Computed values

crystal  symmetry  case  functional  remark  result
Ti4In  -  (010)-oriented film, approximately 8 Å in thickness, {001}-oriented with respect to the parent tetragonal axes  HSE12  -  calculated band gap 0.00 eV
MgIn8  I4/mmm, #139  Cu_Mg center, substituted fraction x = 1/4  r2SCAN+D3(BJ)-ATM  -  density of states within about 0.4 eV of the Fermi level 0.423 states/eV per atom
AgAlS2  P3m1, #156  Fe_Ag center, substituted fraction x = 1/9  r²SCAN  -  net spin moment of the cell 3 μB; largest spin moment on one atom 2.778 μB
AgInSe2O8  C2/m  neutral Se interstitial, 36-atom cell, from the pure elements  SevenNet-l3i5 (machine-learned potential)  -  formation energy 0.43 eV
KAgRuCl6  P312  neutral K interstitial, 27-atom cell  PBEsol  -  net spin moment of the cell 5 μB; largest spin moment on one atom 0.985 μB
SrMg6Al2  P4/mmm, #123  B_i^0 center, 72-atom supercell, elemental reference states  optB88-vdW  doubtful: it includes the strain energy of another functional's geometry  formation energy 0.91 eV
(110)-oriented MnCo5Ga4 surface  P4/mmm, #123  8.0 Å thin film  PBEsol  -  density of states within about 0.2 eV of the Fermi level 0.934 states/eV per atom; spin polarisation near the Fermi level 23.17 %; largest spin moment on one atom 3.217 μB
Sr2Pd4CuGa3  P-4m2, #115  Zn_Pd center (site 1 of 3), 25% Zn-doped  PBEsol  -  density of states within about 0.4 eV of the Fermi level 0.469 states/eV per atom